Computed values

crystal, space group, method, result
Ag3BiTe3, R-3, r²SCAN shifted to the HSE06 gap with spin–orbit coupling, refractive index at 589 nm (across c) 3.83; refractive index at 589 nm (along c) 4.35
C12H18Dy2N2NiO20, P-1, r²SCAN+U+rVV10 shifted to the HSE06 gap, refractive index at 589 nm (at 15° from b) 1.51; refractive index at 589 nm (at 39° from a) 1.59; refractive index at 589 nm (at 37° from c) 1.68
CaNd2S2F4, I4/mmm, r²SCAN shifted to the HSE06 gap, refractive index at 589 nm (across c) 2.24; refractive index at 589 nm (along c) 2.06
PdRuF6, P-31c, r²SCAN shifted to the HSE06 gap, refractive index at 589 nm (across c) 2.24; refractive index at 589 nm (along c) 2.51
BaAgPuO5, C2/c, r²SCAN shifted to the HSE06 gap, refractive index at 589 nm (at 22° from a) 2.39; refractive index at 589 nm (at 48° from c) 2.72; refractive index at 589 nm (along b) 2.76
tetragonal LaBiOS2, -, r²SCAN+rVV10 shifted to the HSE06 gap, refractive index at 589 nm (across c) 4.53; refractive index at 589 nm (along c) 3.21
KNdSiS4, P21, r²SCAN+rVV10 shifted to the HSE06 gap, refractive index at 589 nm (nearly perpendicular to the ab plane) 2.21; refractive index at 589 nm (along b) 2.24; refractive index at 589 nm (at 7° from a) 2.30
BaMnGe2S6, C2/c, r²SCAN shifted to the HSE06 gap, refractive index at 589 nm (along c) 2.48; refractive index at 589 nm (along b) 2.60; refractive index at 589 nm (perpendicular to the bc plane) 2.60